{"compound": "TlKAsSe3", "space_group": "Pmmn, orthorhombic", "method": "r2SCAN+rVV10", "reflection dip wavelength λ_dip [nm]": 690, "reflectance at the dip [%]": 20}
{"compound": "Ni2La", "space_group": "P6/mmm, hexagonal", "method": "DFT (r2SCAN)", "reflection dip wavelength λ_dip [nm]": 410, "reflectance at the dip [%]": 53}
{"compound": "ZnRh2Ti", "space_group": "P4/mmm, tetragonal", "method": "DFT (r2SCAN)", "reflection dip wavelength λ_dip [nm]": 480, "reflectance at the dip [%]": 48}
{"compound": "Pt2ZrSc", "space_group": "Cmcm, orthorhombic", "method": "DFT (r2SCAN)", "reflection dip wavelength λ_dip [nm]": 420, "reflectance at the dip [%]": 33}
{"compound": "Ta2Se3", "space_group": "C2/m, monoclinic", "method": "r2SCAN+rVV10", "reflection dip wavelength λ_dip [nm]": 410, "reflectance at the dip [%]": 29}
{"compound": "GaY6P2S3", "space_group": "C2/m, monoclinic", "method": "DFT (r2SCAN)", "reflection dip wavelength λ_dip [nm]": 520, "reflectance at the dip [%]": 26}
{"compound": "Rh2Ti6N", "space_group": "P21/c, monoclinic", "method": "DFT (r2SCAN)", "reflection dip wavelength λ_dip [nm]": 480, "reflectance at the dip [%]": 44}
{"compound": "AuSrSi2", "space_group": "P21/m, monoclinic", "method": "DFT (r2SCAN)", "reflection dip wavelength λ_dip [nm]": 490, "reflectance at the dip [%]": 44}
{"compound": "Ru5Nb4Sc", "space_group": "P4/mmm, tetragonal", "method": "DFT (r2SCAN)", "reflection dip wavelength λ_dip [nm]": 720, "reflectance at the dip [%]": 51}
{"compound": "ZnIn12Bi3", "space_group": "P4/mmm", "method": "DFT (r2SCAN)", "reflection dip wavelength λ_dip [nm]": 570, "reflectance at the dip [%]": 81}
{"compound": "Ca5Sb3", "space_group": "P63/mcm", "method": "r2SCAN+rVV10", "reflection dip wavelength λ_dip [nm]": 450, "reflectance at the dip [%]": 39}
{"compound": "AuCu4Nd", "space_group": "F-43m, cubic", "method": "DFT (r2SCAN)", "reflection dip wavelength λ_dip [nm]": 740, "reflectance at the dip [%]": 34}
{"compound": "InNi4La2As3", "space_group": "P-4m2, tetragonal", "method": "DFT (r2SCAN)", "reflection dip wavelength λ_dip [nm]": 720, "reflectance at the dip [%]": 42}
{"compound": "ZrSnTe", "space_group": "I4/mmm", "method": "DFT (r2SCAN)", "reflection dip wavelength λ_dip [nm]": 480, "reflectance at the dip [%]": 46}
{"compound": "InAg9Mg2", "space_group": "P4/mmm, tetragonal", "method": "DFT (r2SCAN)", "reflection dip wavelength λ_dip [nm]": 460, "reflectance at the dip [%]": 59}
{"compound": "CaNiAl", "space_group": "Pnma", "method": "DFT (r2SCAN)", "reflection dip wavelength λ_dip [nm]": 620, "reflectance at the dip [%]": 58}